DFT results

USr2Rb3Te6 in C2/m; r²SCAN+rVV10; electron m* (∥ b) 2.3 mₑ; effective electron mass at 4° to the a direction 5.8 mₑ; m_e* at 4° from the ab-plane normal 12 mₑ
Zr2LiNa3Se6 in C2/m; DFT (r2SCAN); electron effective mass m_n* (density of states) 0.85 mₑ; conduction-band effective DOS at 300 K 2e+19 cm⁻³; energy offset of the second conduction band from the first 0.22 eV; effective mass (holes) 0.69 mₑ; m_h* (DOS) 1.4 mₑ; effective density of states at the valence band edge at 300 K 4e+19 cm⁻³
Au2BiTe in R-3m; r²SCAN+rVV10; σ_abs/V for a small spherical nanoparticle in water at λ = 400–700 nm 11 μm²/μm³; σ_abs/V for a small spherical nanoparticle in water at λ = 700–1350 nm 2.3 μm²/μm³
AuCoSb2 in P-3m1; DFT (r2SCAN); cobalt 3d occupation number per atom 8.1; barycentre of the filled part of the Co 3d band referenced to the Fermi energy -1.68 eV; gold 5d occupation number per atom 9.6; barycentre of the filled part of the Au 5d band referenced to the Fermi energy -5.07 eV; antimony 5s occupation number per atom 1.7; barycentre of the filled part of the Sb 5s band referenced to the Fermi energy -9.73 eV
WSc2C2 in C2/c; DFT (r2SCAN); interband ε_2 averaged over 800–2500 nm 26
C12H12FeO6 in P21/c; r²SCAN + spin-orbit coupling; anisotropy constant K 0.0066 MJ/m³; magnetocrystalline anisotropy (MCA) 0.012 meV per magnetic atom; μ₀M_spin 0.16 T
NbZrGe in Pnma; DFT (r2SCAN); volume per atom 18.6 Å^3/atom
AlNi5As2 in Immm; DFT (r2SCAN); σ_abs/V for a small spherical nanoparticle in water at λ = 400–700 nm 21 μm²/μm³; σ_abs/V for a small spherical nanoparticle in water at λ = 700–1350 nm 4.7 μm²/μm³
Nb4Co2NiSe12 in C2/m; r²SCAN+rVV10; nearest-neighbour Ni–Se distance 2.31 Å; nearest-neighbour Co–Se distance 2.34 Å; nearest-neighbour Nb–Se distance 2.52 Å
Mg9Sc2La in R-3m; DFT (r2SCAN); volume per atom 24.8 Å^3/atom
Zn8Cu3Y3 in Immm; DFT (r2SCAN); volume per atom 16.9 Å^3/atom
khibinskite (ZrK2Si2O7); r²SCAN shifted to the HSE06 gap; refractive index n for 589 nm light polarised almost normal to the a–b plane 1.67; refractive index for 589 nm light polarised parallel to the b-axis 1.70; 589 nm refractive index along an indicatrix axis inclined at 4° to a 1.70 [experimental value: refractive index 1.665 (khibinskite, at 589 nm, least principal value)]
Sn3Zr5Sb in P63/mcm; DFT (r2SCAN); optical reflectivity R at 450 nm 45 %; optical reflectivity R at 550 nm 43 %; optical reflectivity R at 633 nm 52 %; optical reflectivity R at 650 nm 53 %
Ag2BeSnSe4 in I-4; r²SCAN+rVV10; mean Ag Bader volume 22.9 Å3; mean Be Bader volume 2.4 Å3; mean Sn Bader volume 21.1 Å3; mean Se Bader volume 30.9 Å3
PtPdRhMn in Pmmm; DFT (r2SCAN); nearest-neighbour Mn–Rh distance 2.72 Å; nearest-neighbour Pd–Pt distance 2.72 Å
Pd2AgSe3 in P-3m1; DFT (r2SCAN); ε_2 at 3 eV excluding the intraband (Drude) term 13; ε_2 at 5 eV excluding the intraband (Drude) term 4.3
C38H20F12N4O4Pd2 in P-1; r²SCAN+rVV10; nearest-neighbour H–C distance 1.08 Å; nearest-neighbour C–O distance 1.26 Å; nearest-neighbour N–C distance 1.32 Å; nearest-neighbour C–F distance 1.33 Å; nearest-neighbour spacing d(C–C) 1.38 Å; nearest-neighbour N–Pd distance 2.00 Å
VCaO2 in R-3m; r²SCAN+U; elastic constant C11 274 GPa; elastic constant C12 80.9 GPa; elastic constant C13 92.5 GPa; elastic constant C33 251 GPa; elastic constant C44 116 GPa; elastic constant C14 27.7 GPa
CsCuThSe3 in Cmcm; r²SCAN + spin-orbit coupling; r2SCAN band gap with spin-orbit coupling 1.94 eV
Cm2Cl3 in C2/m; r²SCAN+rVV10; Cm–Cl nearest-neighbor distance 2.77 Å
Sr2NiGa3 in Pmm2; DFT (r2SCAN); formation energy -0.42 eV/atom
NiCs2P2 in Cmcm; r²SCAN + spin-orbit coupling; magnitude of the valence-band spin splitting 0.00 meV; k-linear spin-splitting coefficient of the valence band 0.00 eV Å; spin-orbit-induced spin splitting in the conduction band 0.00 meV; SOC-induced spin-splitting parameter α (conduction band) 0.00 eV Å
La3BC3 in Cmcm; DFT (r2SCAN); σ_abs/V for a small spherical nanoparticle in water at λ = 400–700 nm 9.8 μm²/μm³; σ_abs/V for a small spherical nanoparticle in water at λ = 700–1350 nm 3.5 μm²/μm³
PdAgF4 in P21/c; hybrid DFT (HSE06); theoretical energy band gap 1.29 eV